First-principles data

Hf8Co2Pt (space group C2/m) by DFT-r2SCAN -> interband imaginary permittivity ε″ at 0.5 eV 56, interband imaginary permittivity ε″ at 0.75 eV 47, interband imaginary permittivity ε″ at 1 eV 39, interband imaginary permittivity ε″ at 1.25 eV 34, interband imaginary permittivity ε″ at 1.5 eV 32, interband imaginary permittivity ε″ at 2 eV 22
B1 Ir1 Ni1 (space group F-43m) by DFT-r2SCAN -> interband imaginary permittivity ε″ at 3 eV 9.4, interband imaginary permittivity ε″ at 5 eV 10
Mo1 Ta3 (space group P2_1/m) by DFT-r2SCAN -> interband imaginary permittivity ε″ at 3 eV 19, interband imaginary permittivity ε″ at 5 eV 17
Ba2 Ca1 O6 Ru1 (space group Fm-3m) by DFT-r2SCAN -> interband imaginary permittivity ε″ at 0.5 eV 1.3, interband imaginary permittivity ε″ at 0.75 eV 0.17, interband imaginary permittivity ε″ at 1 eV 0.15, interband imaginary permittivity ε″ at 1.25 eV 0.48, interband imaginary permittivity ε″ at 1.5 eV 0.88, interband imaginary permittivity ε″ at 2 eV 4.3
B2 Fe2 Tb1 (space group I4/mmm) by DFT-r2SCAN -> interband imaginary permittivity ε″ at 0.5 eV 41, interband imaginary permittivity ε″ at 0.75 eV 38, interband imaginary permittivity ε″ at 1 eV 28, interband imaginary permittivity ε″ at 1.25 eV 27, interband imaginary permittivity ε″ at 1.5 eV 22, interband imaginary permittivity ε″ at 2 eV 14
BaAg2ZnGa (space group Imm2) by DFT-r2SCAN -> interband imaginary permittivity ε″ at 0.5 eV 66, interband imaginary permittivity ε″ at 0.75 eV 48, interband imaginary permittivity ε″ at 1 eV 37, interband imaginary permittivity ε″ at 1.25 eV 27, interband imaginary permittivity ε″ at 1.5 eV 32, interband imaginary permittivity ε″ at 2 eV 16
SrIr2Sn2 (space group I4/mmm) by DFT-r2SCAN -> interband imaginary permittivity ε″ at 0.5 eV 14, interband imaginary permittivity ε″ at 0.75 eV 21, interband imaginary permittivity ε″ at 1 eV 20, interband imaginary permittivity ε″ at 1.25 eV 20, interband imaginary permittivity ε″ at 1.5 eV 21, interband imaginary permittivity ε″ at 2 eV 14
Al2 Hf1 Ni4 Ti1 (space group P-6m2) by DFT-r2SCAN -> interband imaginary permittivity ε″ at 0.5 eV 19, interband imaginary permittivity ε″ at 0.75 eV 23, interband imaginary permittivity ε″ at 1 eV 30, interband imaginary permittivity ε″ at 1.25 eV 20, interband imaginary permittivity ε″ at 1.5 eV 13, interband imaginary permittivity ε″ at 2 eV 20
Al1 La1 N1 Ni1 (space group P4/nmm) by DFT-r2SCAN -> interband imaginary permittivity ε″ at 0.5 eV 12, interband imaginary permittivity ε″ at 0.75 eV 17, interband imaginary permittivity ε″ at 1 eV 13, interband imaginary permittivity ε″ at 1.25 eV 8.0, interband imaginary permittivity ε″ at 1.5 eV 6.5, interband imaginary permittivity ε″ at 2 eV 6.9
Au2 Ca7 Rh2 (space group Imm2) by DFT-r2SCAN -> interband imaginary permittivity ε″ at 3 eV 7.1, interband imaginary permittivity ε″ at 5 eV 3.2
P1 Pa1 Ru1 (space group P-6m2) by DFT-r2SCAN -> interband imaginary permittivity ε″ at 3 eV 15, interband imaginary permittivity ε″ at 5 eV 12
Ag4Zn5Ga2 (space group C2/m) by DFT-r2SCAN -> interband imaginary permittivity ε″ at 0.5 eV 108, interband imaginary permittivity ε″ at 0.75 eV 74, interband imaginary permittivity ε″ at 1 eV 60, interband imaginary permittivity ε″ at 1.25 eV 45, interband imaginary permittivity ε″ at 1.5 eV 40, interband imaginary permittivity ε″ at 2 eV 23